Relaxed structures from a DFT study of the aqueous half-reaction [VOF3(HF)(H2O)] + e⁻ ⇌ [VF4(OH)(H2O)]⁻

They can include metastable forms and fragments. Learned potentials proposed many of the starting structures.

A dissolved species (4 F, 3 H, 2 O and 1 V atoms, charge -1, doublet), relaxed in B3LYP-D4 in a continuum of water:
10
pbc="F F F"
V -0.241 -0.341 0.073
F -1.754 0.663 -0.386
F 1.285 -1.318 0.528
F -0.235 0.44 1.706
F 0.125 -0.569 -1.685
O -1.274 -1.798 0.397
O 1.049 1.461 -0.319
H 1.552 1.749 0.461
H -2.217 -1.613 0.242
H 1.71 1.327 -1.018

A dissolved species (4 F, 1 H, 1 O and 1 V atoms, charge -1, doublet), relaxed in B3LYP-D4 in a continuum of water:
7
pbc="F F F"
V 0.18 -0.231 0.239
F -0.44 -1.898 0.156
F 0.867 -0.415 -1.484
F -0.494 -0.062 1.962
F 1.74 0.429 0.786
O -0.976 1.01 -0.351
H -0.877 1.167 -1.308

A dissolved species (4 F, 3 H, 2 O and 1 V atoms, charge -1, doublet), relaxed in B3LYP-D4 in a continuum of water:
10
pbc="F F F"
V 0.419 0.168 0.069
F -0.469 1.049 -1.324
F 0.777 -1.217 -1.041
F 1.283 -0.727 1.462
F -0.491 1.169 1.272
O -1.39 -1.127 0.417
O 1.894 1.196 -0.185
H 1.769 1.831 -0.911
H -2.206 -0.623 0.568
H -1.586 -1.72 -0.327

A dissolved species (4 F, 3 H, 2 O and 1 V atoms, charge -1, doublet), relaxed in B3LYP-D4 in a continuum of water:
10
pbc="F F F"
V 0.077 0.447 -0.051
F -1.48 1.341 -0.569
F 0.331 -0.102 -1.757
F -0.513 0.404 1.66
F 1.624 -0.473 0.467
O 0.984 2.02 -0.058
O -1.086 -1.478 -0.053
H 1.916 1.897 0.192
H -1.126 -1.902 0.82
H -0.725 -2.152 -0.652

A dissolved species with 12 outer waters (4 F, 27 H, 14 O and 1 V atoms, charge -1, doublet), relaxed in B3LYP-D4 in a continuum of water:
46
pbc="F F F"
V -0.159 -0.826 -1.815
F -0.839 0.771 -2.491
F -0.47 -1.675 -3.358
F 0.448 -2.47 -1.052
F -0.194 -0.142 -0.073
O -2.183 -1.365 -1.359
O 1.546 -0.298 -2.079
H 1.68 0.659 -2.329
H -2.731 -0.622 -0.997
H -2.315 -2.093 -0.692
O -0.156 2.424 0.872
H -0.508 2.308 1.787
H -0.086 1.508 0.531
O 4.107 1.618 1.009
H 5.02 1.808 0.745
H 3.894 0.742 0.59
O -2.164 2.675 -1.039
H -1.71 2.081 -1.673
H -1.506 2.76 -0.31
O 2.264 3.347 -0.102
H 2.945 2.764 0.312
H 1.418 3.087 0.329
O -2.656 -3.105 0.652
H -1.9 -3.736 0.613
H -2.412 -2.421 1.307
O 3.46 -0.756 -0.13
H 2.816 -0.602 -0.861
H 2.95 -1.3 0.511
O 1.717 -2.352 1.384
H 1.169 -2.388 0.573
H 1.19 -1.838 2.015
O 2.03 2.317 -2.609
H 2.138 2.725 -1.707
H 2.891 2.429 -3.04
O -0.52 -4.753 0.061
H -0.111 -3.994 -0.408
H 0.104 -4.971 0.77
O -1.346 1.766 3.286
H -0.739 1.558 4.012
H -1.617 0.89 2.919
O -3.616 0.591 -0.097
H -4.568 0.688 -0.252
H -3.192 1.435 -0.407
O -2.048 -0.557 1.921
H -2.757 -0.165 1.364
H -1.28 -0.525 1.315

A dissolved species with 12 outer waters (4 F, 27 H, 14 O and 1 V atoms, charge -1, doublet), relaxed in B3LYP-D4 in a continuum of water:
46
pbc="F F F"
V -0.573 0.589 0.021
F -1.458 0.85 -1.624
F 0.191 -0.926 -0.648
F 0.303 0.313 1.66
F -1.705 1.738 0.805
O -2.091 -0.848 0.606
O 0.75 1.748 -0.452
H 0.711 2.131 -1.37
H -3.005 -0.462 0.701
H -2.187 -1.603 -0.039
O -1.468 -2.616 2.753
H -0.511 -2.428 2.894
H -1.739 -1.937 2.098
O 1.26 -1.978 2.743
H 1.406 -2.508 1.927
H 1.009 -1.095 2.395
O -4.597 0.139 0.672
H -4.728 0.823 1.346
H -4.526 0.629 -0.186
O -4.11 1.261 -1.769
H -4.254 2.217 -1.847
H -3.131 1.15 -1.755
O 3.335 0.666 -0.607
H 3.841 1.257 -0.003
H 2.404 0.956 -0.484
O 3.487 1.662 -3.149
H 4.214 2.301 -3.199
H 3.527 1.295 -2.227
O 4.482 2.504 1.163
H 3.598 2.94 1.257
H 5.037 3.156 0.708
O 1.313 -3.309 0.262
H 0.955 -2.5 -0.153
H 0.519 -3.863 0.424
O 1.91 3.438 1.353
H 1.765 4.339 1.028
H 1.458 2.852 0.695
O -2.316 -2.978 -1.032
H -1.965 -3.666 -0.416
H -3.242 -3.22 -1.182
O 0.977 2.758 -2.973
H 1.036 3.726 -2.965
H 1.906 2.443 -3.107
O -1.131 -4.545 0.874
H -1.312 -3.954 1.653
H -1.35 -5.447 1.152
